Computed values

| crystal | system | theory | remark | result |
|---|---|---|---|---|
| I41/amd Sn(110) on Pnma SnSe(100) | - | r²SCAN+rVV10 with HSE06 band edges | this method failed a lab check: a barrier's change between two metals on one substrate | electron barrier height 0.63 eV; hole barrier height 0.35 eV |
| P_Ge or P_Si at the Si0.5Ge0.5/Si(110) interface | 2D concentration of 1.19×10¹⁴ atoms per cm² | HSE06 hybrid DFT | the alloy is an ordered stand-in | solute segregation energy ΔE_seg referenced to a bulk-like site in Si 0.00 eV; dopant energy at the interface relative to that in bulk Si0.5Ge0.5 -0.01 eV; E(impurity in Si0.5Ge0.5) − E(impurity in Si) 0.01 eV |
| P41212 SiO2(101) on P63/mmc BN(0001) | - | r²SCAN+rVV10 with HSE06 band edges | - | barrier height for holes going from SiO2 to BN -2.64 eV; barrier height for electrons going from BN to SiO2 -0.61 eV |
| hexagonal NbSi2 (0001) on top of triclinic In4Sn3O12 (001) | - | r²SCAN+rVV10 with HSE06 band edges | this method failed a lab check: a barrier's change between two metals on one substrate | electron barrier height -0.25 eV; hole barrier height 3.03 eV |
| Cmcm TiSi2(021) on Fd-3m Si(110) | - | r²SCAN+rVV10 | this method failed a lab check: work of separation | ideal work of separation (W_sep) 2.23 J/m² |
| Zr2Rh deposited on c-BN (001) | - | r²SCAN with HSE06 band edges | this method failed its lab check | electron barrier height 3.68 eV; hole barrier height 2.10 eV |
| P_As substitutional defect at the interface between TiN(001) and In0.5Ga0.5As(001) | 2D concentration of 1.44×10¹⁴ atoms per cm² | HSE06 hybrid DFT | the Fermi level reaches a band edge; an idealized interface; the same calculation in r2SCAN failed its lab check on Si and Ge | electron injection barrier at the contact -0.25 eV; Schottky barrier height for holes 0.88 eV |
| 1L-Mo0.25W0.75S2/1L-WS2 | - | r²SCAN+rVV10 with HSE06 band edges | - | barrier height for electrons going from WS2 to Mo0.25W0.75S2 -0.101 eV |
| CuAu (101) on top of N-terminated TaN (10−12) (tungsten carbide type) | - | r²SCAN+rVV10 | - | separation work 1.55 J/m²; adhesion energy W_ad (capped at twice the metal's surface energy) 1.55 J/m²; contact angle θ 84 deg; metal–substrate distance 1.87 Å |
| YIr2 on GaN(10-10) | - | r²SCAN with HSE06 band edges | this method failed its lab check | electron barrier height 1.55 eV; hole barrier height 1.60 eV |
| rhombohedral BaTiO3 (11-20)/orthorhombic SrSnO3 (001) interface | - | r²SCAN+rVV10 with HSE06 band edges | - | barrier height for holes going from BaTiO3 to SrSnO3 0.05 eV; barrier height for electrons going from SrSnO3 to BaTiO3 0.15 eV |
| Pnma SrHfO3(010) on Fm-3m GeTe(100) | - | r²SCAN+rVV10 with HSE06 band edges | - | barrier height for holes going from SrHfO3 to GeTe -3.69 eV; barrier height for electrons going from GeTe to SrHfO3 1.77 eV |